* RbSbTeO6 in No. 74: r2SCAN meta-GGA bulk modulus K 127 GPa
* chalcopyrite CuInS2 in I-42d: r2SCAN meta-GGA bulk modulus K 74 GPa [experimental value: bulk modulus = 71.1 GPa (chalcopyrite)]
* potassium thallium selenide K2Tl8Se5 in No. 1: r2SCAN+rVV10 bulk modulus K 20 GPa
* Li5OCl3 in No. 123: r2SCAN meta-GGA bulk modulus K 42 GPa
* tantalum vanadium iron antimonide Ta2VFe3Sb3 in No. 44: r2SCAN+rVV10 bulk modulus K 189 GPa
* ordered K0.5Na0.5VN2 in No. 129: r2SCAN+rVV10 bulk modulus K 93 GPa
* barium lanthanum selenide BaLa2Se4 in No. 122: r2SCAN+rVV10 bulk modulus K 58 GPa
* HfLiNS in No. 166: r2SCAN meta-GGA bulk modulus K 108 GPa
* PbCdPo2 in No. 113: r2SCAN+rVV10 bulk modulus K 28 GPa
* DyPtSn intermetallic in No. 189: r2SCAN meta-GGA bulk modulus K 122 GPa
* NiRhBi in Pnma: r2SCAN meta-GGA bulk modulus K 133 GPa
* magnesium iron nickel boride MgFeNi2B2 in No. 171: r2SCAN meta-GGA bulk modulus K 185 GPa
* KBSe3 in Cc: r2SCAN+rVV10 bulk modulus K 22 GPa
* MoAl5 intermetallic in No. 182: DFT (PBE) bulk modulus K 120 GPa
* scandium tantalum sulfide ScTa3S6 in No. 182: r2SCAN meta-GGA bulk modulus K 100 GPa
* zinc aluminate spinel: r2SCAN meta-GGA bulk modulus K 213 GPa [experimental value: bulk modulus = 208.5 GPa (gahnite, adiabatic, Brillouin scattering)]